zinc-blende gallium(III) arsenide [F-43m], H_i defect, charge -1 by HSE06 (partly with r2SCAN force constants) + T-matrix (remark: not checked against measurements; the defect's scattering is probably a little low; a charged defect's resonance can depend on the cell's size; from a small supercell, whose images affect the defect strongly) => lowest resonance frequency in phonon scattering from the phase shifts, including broad resonances 1.8 THz
indium gallium zinc oxide [R3m], zinc-site vanadium, ordered model, charge +1, 2 unpaired electrons by HSE06 (partly with r2SCAN force constants) + T-matrix (remark: not checked against measurements; the defect's scattering is probably a little low; a charged defect's resonance can depend on the cell's size; leaves out scattering by the defect's spin or reorientation; the real, disordered material conducts heat much less well) => lowest resonance frequency in phonon scattering from the phase shifts, including broad resonances 3.1 THz
3C-SiC [F-43m], interstitial B, charge +3 by HSE06 (partly with r2SCAN force constants) + T-matrix (remark: not checked against measurements; the defect's scattering is probably a little low; a charged defect's resonance can depend on the cell's size) => lowest resonance frequency in phonon scattering from the phase shifts, including broad resonances 12 THz
wurtzite zinc(II) oxide [P6_3mc], P_O defect, neutral, 1 unpaired electron by HSE06 (partly with r2SCAN force constants) + T-matrix (remark: not checked against measurements; leaves out scattering by the defect's spin or reorientation; the change in the bonds probably reaches beyond the atoms calculated) => lowest resonance frequency in phonon scattering from the phase shifts, including broad resonances 2.4 THz
BN [F-43m], Co on B's site, neutral, 2 unpaired electrons by HSE06 (partly with r2SCAN force constants) + T-matrix (remark: not checked against measurements; leaves out scattering by the defect's spin or reorientation; rough, as its electronic state depends on the k-points; the force constants are rough) => lowest resonance frequency in phonon scattering from the phase shifts, including broad resonances 5.6 THz
diamond cubic Si [Fd-3m], Nb on Si's site, charge -1, 2 unpaired electrons by r2SCAN + T-matrix (remark: not checked against measurements; leaves out scattering by the defect's spin or reorientation) => lowest resonance frequency in phonon scattering from the phase shifts, including broad resonances 2.5 THz
α-Al2O3 [R-3c], interstitial P, charge +3 by PBEsol (partly with r2SCAN force constants) + T-matrix (remark: not checked against measurements; the defect's scattering is probably a little low; a charged defect's resonance can depend on the cell's size) => lowest resonance frequency in phonon scattering from the phase shifts, including broad resonances 6.0 THz
bixbyite indium sesquioxide [Ia-3], Cu_i defect, charge +1 by PBEsol (partly with r2SCAN force constants) + T-matrix (remark: not checked against measurements; the defect's scattering is probably a little low; a charged defect's resonance can depend on the cell's size; rough, as an atom is too loosely held to be harmonic) => lowest resonance frequency in phonon scattering from the phase shifts, including broad resonances 1.1 THz
wurtzite beryllia [P6_3mc], In_Be defect, charge +1 by HSE06 (partly with r2SCAN force constants) + T-matrix (remark: not checked against measurements; the defect's scattering is probably a little low; a charged defect's resonance can depend on the cell's size; from a small supercell, whose images affect the defect strongly) => lowest resonance frequency in phonon scattering from the phase shifts, including broad resonances 3.6 THz
zinc-blende ZnTe, Si_Zn defect, neutral, Si relaxed off the site, like an interstitial beside a vacancy by HSE06 (partly with r2SCAN force constants) + T-matrix (remark: not checked against measurements) => lowest resonance frequency in phonon scattering from the phase shifts, including broad resonances 2.5 THz
diamond-cubic germanium [Fd-3m], Nb_Ge defect, neutral, 1 unpaired electron, Nb relaxed off the site, like an interstitial beside a vacancy by r2SCAN + T-matrix (remark: not checked against measurements; leaves out scattering by the defect's spin or reorientation; rough, as its electronic state depends on the k-points) => lowest resonance frequency in phonon scattering from the phase shifts, including broad resonances 1.6 THz
diamond (carbon), I_C defect, charge +1 by HSE06 (partly with r2SCAN force constants) + T-matrix (remark: not checked against measurements; from a small supercell, whose images affect the defect strongly; the force constants are rough) => lowest resonance frequency in phonon scattering from the phase shifts, including broad resonances 5.8 THz
zinc-blende GeSi, C_i defect, ordered model, charge +1, 1 unpaired electron by r2SCAN + T-matrix (remark: not checked against measurements; leaves out scattering by the defect's spin or reorientation; the real, disordered material conducts heat much less well) => lowest resonance frequency in phonon scattering from the phase shifts, including broad resonances 2.1 THz
w-indium(III) nitride, Ga_In defect, neutral by r2SCAN + T-matrix (remark: not checked against measurements) => lowest resonance frequency in phonon scattering from the phase shifts, including broad resonances 4.7 THz
zinc-blende BP [F-43m], Mo on B's site, charge -1 by HSE06 (partly with r2SCAN force constants) + T-matrix (remark: not checked against measurements; from a small supercell, whose images affect the defect strongly) => lowest resonance frequency in phonon scattering from the phase shifts, including broad resonances 3.9 THz
monoclinic ZrO2 [P21/c], interstitial Ni, charge +2 by r2SCAN + T-matrix (remark: not checked against measurements; the defect's scattering is probably a little low; a charged defect's resonance can depend on the cell's size; the host's anharmonic force constants fit less well than usual) => lowest resonance frequency in phonon scattering from the phase shifts, including broad resonances 4.4 THz
hexagonal gallium(III) nitride, Hg_Ga defect, charge -1 by HSE06 (partly with r2SCAN force constants) + T-matrix (remark: not checked against measurements; the defect's scattering is probably a little low; a charged defect's resonance can depend on the cell's size; from a small supercell, whose images affect the defect strongly) => lowest resonance frequency in phonon scattering from the phase shifts, including broad resonances 2.2 THz
zinc-blende boron arsenide, Hf_B defect, charge +1, Hf relaxed off the site by PBEsol (partly with r2SCAN force constants) + T-matrix (remark: not checked against measurements; from a small supercell, whose images affect the defect strongly) => lowest resonance frequency in phonon scattering from the phase shifts, including broad resonances 2.3 THz
wurtzite aluminum nitride, Ni_i defect, charge +1, 1 unpaired electron by r2SCAN + T-matrix (remark: not checked against measurements; the defect's scattering is probably a little low; a charged defect's resonance can depend on the cell's size; leaves out scattering by the defect's spin or reorientation) => lowest resonance frequency in phonon scattering from the phase shifts, including broad resonances 3.1 THz
beta-silicon nitride, K_Si defect, charge -3, K relaxed off the site, like an interstitial beside a vacancy by PBEsol (partly with r2SCAN force constants) + T-matrix (remark: not checked against measurements; the defect's scattering is probably a little low; a charged defect's resonance can depend on the cell's size; this method makes the pure crystal's conductivity far too high; rough, as a distortion around the defect is nearly unstable) => lowest resonance frequency in phonon scattering from the phase shifts, including broad resonances 2.8 THz
zinc-blende indium(III) phosphide, Au_In defect, neutral, 2 unpaired electrons by HSE06 (partly with r2SCAN force constants) + T-matrix (remark: not checked against measurements; leaves out scattering by the defect's spin or reorientation; from a small supercell, whose images affect the defect strongly) => lowest resonance frequency in phonon scattering from the phase shifts, including broad resonances 0.76 THz
cubic zinc(II) selenide, H_i defect, charge +1 by PBEsol (partly with r2SCAN force constants) + T-matrix (remark: not checked against measurements; the defect's scattering is probably a little low; a charged defect's resonance can depend on the cell's size; rough, as an atom is too loosely held to be harmonic) => lowest resonance frequency in phonon scattering from the phase shifts, including broad resonances 1.3 THz